First-principles data

According to r2SCAN+rVV10, Al2(CO3)3 [P63/m] has a density of 2.28 g/cm³, an energy above competing phases of 9 meV/atom and a cohesive energy of 6.09 eV/atom.
At the r2SCAN+rVV10 level, CaBeSi₂S₆ [I4/mcm] shows a mean surface energy of the equilibrium shape of 0.40 J/m², a share of the equilibrium shape on its main form of face of 68 %, a flatness of the equilibrium shape of 1, an elongation of the equilibrium shape of 2.81, a sphericity of the equilibrium shape of 0.78 and a formation energy of a 5 nm particle of -1.102 eV per atom.
At the r2SCAN level, Hf5H4S2 [I4/mmm] shows a bulk modulus of 117 GPa.
At the HSE06 level, KBa₄LaIn₄O₁₂ [Cmmm] shows a theoretical band gap of 2.2 eV.
At the r2SCAN level, the V_O (q = 0) defect in Zr₂TeO₇ [P2₁/c] (O-rich) shows a formation energy of 1.6 eV.
According to r2SCAN, ErScNi [P-62m] has a shear modulus of 21 GPa and a Young's modulus of 58 GPa.
At the r2SCAN+rVV10 level, AsSe₂ [C2] shows a density of 4.86 g/cm³, an energy above competing phases of 15 meV/atom and a cohesive energy of 2.91 eV/atom.
At the r2SCAN+rVV10 level, In₃AsSe₃(0 0 1) [Cm] (remark: perhaps lowered by a distortion) shows a surface energy of 0.6 J/m2.
According to r2SCAN+rVV10, NbCu₃Po₄ [P-43m] has a bulk modulus of 36 GPa.
At the evGW0 level, perovskite SrHfS3 [Pnma] shows a theoretical band gap of 2.8 eV.
According to r2SCAN+rVV10, InAsO₄ [Pbcn] has a density-of-states mass of the electrons of 0.24 mₑ, a density-of-states mass of the holes of 7.84 mₑ, an electrons' least distance to the next band, among the states near their edge of 1.98 eV, an electron mass in the lightest direction of 0.24 mₑ, an electron mass in the heaviest direction of 0.27 mₑ and a distance from the electrons' edge to the other spin's of 0.00 eV.
At the r2SCAN level, PtAlSi [F-43m] shows a shear modulus of 42 GPa and a Young's modulus of 117 GPa.
At the r2SCAN+D4 level, Cd₂GeI₆ [P-3m1] shows a density of 5.34 g/cm³ and an energy above competing phases of 0 meV/atom.
At the HSE06 level, α-GeTe shows a theoretical band gap of 0.8 eV. Measurements on it find an optical gap of 0.8 eV (crystalline, approximate absorption edge, probably Burstein-shifted above the true gap).
According to r2SCAN, HfVO₄ [Cmmm] has a mean surface energy of the equilibrium shape of 0.88 J/m², a share of the equilibrium shape on its main form of face of 34 %, a flatness of the equilibrium shape of 1.06, an elongation of the equilibrium shape of 1.52 and a formation energy of a 5 nm particle of -3.038 eV per atom.
At the HSE06 level, RbPrSe₄ [P4/nbm] (remark: 4f levels left out) shows a theoretical band gap of 1.4 eV.
According to r2SCAN, ErCo₃Si₂ [C2/m] has a formation energy of -0.6 eV/atom.
According to optB86b-vdW, Nb₂SiSe₄Cl₃ [R3] has an exfoliation energy of 12.1 meV/Å².
According to RPBE, the (11-1) surface of NiZn2 [C2/m] (remark: on (11−1), nearest to Ni and Zn) has a barrier to splitting gaseous CO2 in RPBE of 1.06 eV, a transition-state energy for splitting CO2 in RPBE of 1.06 eV and an energy of CO2's fragments side by side in RPBE of 0.25 eV.
At the r2SCAN level, TlAgF2 [R-3m] shows a bulk modulus of 49 GPa.
At the r2SCAN+rVV10 level, Hf₆Ga₃Ge₆SiTe₂ [Imm2] shows a theoretical band gap of 0.0 eV.
According to PBEsol, Ac₃MgIr [R3m] has a theoretical band gap of 0.0 eV.
At the r2SCAN level, FePd₃Tl [Cmmm] shows a formation energy of -0.2 eV/atom.
According to the study of doping limits (r2SCAN, against HSE06's band edges), K₅Au₃Hf₄O₁₂ [P-62m] has a n-type doping limit below the conduction-band bottom of 2.81 eV.